Computed values

r2SCAN+D3(BJ)-ATM run on GeSiN2O in P21, (001) surface, 14.4 Å film finished: surface formation energy = 1.8 J/m2
PBEsol run on (11-20) intermetallic AlV surface in P-6m2, 8.2 Å film finished: surface formation energy = 2.2 J/m2
SevenNet-0 (machine-learned potential) run on tungsten cobalt boride WCoB in Pnma, (001) face, 9.8 Å film finished: surface formation energy = 3.7 J/m2
r²SCAN run on ilmenite-type MgGeO3 in R-3, (0001) surface, 9.3 Å film finished: surface formation energy = 1.1 J/m2
r²SCAN run on (11-20) Al2As3Ga2Sb surface in R3m, 8.3 Å film (remark: doubtful: it includes the strain energy of another functional's geometry) finished: surface formation energy = 0.7 J/m2
PBE run on (010) SSe3TeZn5 surface in Imm2, 8.0 Å film (remark: doubtful: it includes the strain energy of another functional's geometry) finished: surface formation energy = 0.3 J/m2
PET-OMAD-S (machine-learned potential) run on (110) alpha-copper indium diselenide surface, 8.2 Å film finished: surface formation energy = 0.4 J/m2
RPBE+D3(BJ) run on In2Al3P5 in Imm2, (100) surface, 4.0 Å film (remark: doubtful: it includes the strain energy of another functional's geometry) finished: surface formation energy = 1.1 J/m2
PET-OMat-S+D3(BJ) (machine-learned potential) run on magnesium cadmium telluride MgCdTe2 in P3m1, (11-20) face, 4.5 Å film finished: surface formation energy = 0.4 J/m2
RPBE run on ZrTiN in Pmn21, (100) surface, 7.9 Å film (remark: doubtful: it includes the strain energy of another functional's geometry) finished: surface formation energy = 2.1 J/m2
r²SCAN run on (010) intermetallic TaW3Mo surface in Fmm2, 6.7 Å film finished: surface formation energy = 3.3 J/m2
WC run on (11-20) Cd2HgS2Se surface in P3m1, 6.4 Å film (remark: doubtful: it includes the strain energy of another functional's geometry) finished: surface formation energy = 0.3 J/m2
PET-OMat-S+D3(BJ) (machine-learned potential) run on (11-20) Ca2IN surface in R-3m, 5.6 Å film finished: surface formation energy = 0.9 J/m2
PET-OMat-S (machine-learned potential) run on lanthanum ruthenium phosphide LaRu2P2 in I4/mmm, (101) face, 3.8 Å film finished: surface formation energy = 1.5 J/m2
PBEsol run on magnesium phosphide (Mg3P2) in P-3m1, (11-20) face, 10.3 Å film finished: surface formation energy = 1.0 J/m2
revPBE+D3(BJ) run on (11-20) MgSSeZn surface in P3m1, 10.1 Å film (remark: doubtful: it includes the strain energy of another functional's geometry) finished: surface formation energy = 0.6 J/m2
LDA run on sodium lithium gallium arsenide Na2LiGaAs2 in Cmce, (110) face, 13.9 Å film (remark: doubtful: it includes the strain energy of another functional's geometry) finished: surface formation energy = 0.7 J/m2
BLYP run on B20 MnSi in P213, (001) surface, 8.9 Å film (remark: doubtful: it includes the strain energy of another functional's geometry) finished: surface formation energy = 1.4 J/m2
PBEsol+SOC run on lanthanum palladium germanide LaPd2Ge2 in I4/mmm, (100) face, 4.4 Å film (remark: doubtful: it includes the strain energy of another functional's geometry) finished: surface formation energy = 1.3 J/m2
PBEsol run on AgHf2N3 in R-3m, (11-20) surface, 9.8 Å film finished: surface formation energy = 1.9 J/m2
PBEsol run on (11-20) AsGa2N surface in P3m1, 9.0 Å film finished: surface formation energy = 0.1 J/m2
r²SCAN run on (101) intermetallic RhPb2 surface in I4/mcm, 4.5 Å film (remark: doubtful: it includes the strain energy of another functional's geometry) finished: surface formation energy = 0.7 J/m2
vdW-DF-cx run on (110) intermetallic FeIrAl2 surface in Fm-3m, 8.3 Å film (remark: doubtful: it includes the strain energy of another functional's geometry) finished: surface formation energy = 2.6 J/m2
PET-OMAD-S (machine-learned potential) run on cesium triiodide (CsI3) in Pnma, (001) face, 15.1 Å film finished: surface formation energy = 0.1 J/m2
SCAN run on orthorhombic tridymite (silicon dioxide) in C222_1, (110) face, 13.2 Å film (remark: doubtful: it includes the strain energy of another functional's geometry) finished: surface formation energy = 2.0 J/m2; vs experimental value: SiO2 (amorphous): mean surface energy 0.26 J/m² (296 K, total surface energy (enthalpy), heat of solution)
SevenNet-0 (machine-learned potential) run on titanium vanadium silicide TiVSi4 in F222, (110) face, 8.1 Å film finished: surface formation energy = 1.9 J/m2
PBE run on (100) intermetallic YPtGa3 surface in I-4m2, 6.1 Å film (remark: doubtful: it includes the strain energy of another functional's geometry) finished: surface formation energy = 1.0 J/m2
PBE run on (110) CCr2NNb2 surface in P4mm, 8.6 Å film (remark: doubtful: it includes the strain energy of another functional's geometry) finished: surface formation energy = 1.9 J/m2
PET-OMat-S (machine-learned potential) run on (010) CN2Ti2V surface in Immm, 4.2 Å film finished: surface formation energy = 1.3 J/m2
PET-MAD-S 1.6 (machine-learned potential) run on calcium aluminum germanide CaAl2Ge2 in P-3m1, (11-20) face, 4.2 Å film finished: surface formation energy = 0.9 J/m2
PBEsol run on CoCuAl in I4mm, (110) surface, 4.0 Å film finished: surface formation energy = 1.9 J/m2
PBE run on Ni2ZnGa in P4/mmm, (110) surface, 4.0 Å film (remark: doubtful: it includes the strain energy of another functional's geometry) finished: surface formation energy = 1.2 J/m2